Computed values

HSE06+D3(BJ) run on Mo on Si's site near the interface of amorphous SiO2 on monolayer MoS2, 6.9 Å into the amorphous SiO2 from interface 2, at a site bonded to 4 O (remark: one site in one model; one charge is only metastable; includes a wider rearrangement of the stack; this method missed its lab check; includes rebonding) finished: vertical level above valence band of monolayer MoS2 (charge -1 to 0) = 0.50 eV, relaxation energy after the vertical transition (charge -1 to 0) = 3.01 eV, mass-weighted displacement ΔQ between the charge states (0/-1) = 15.8 amu^½ Å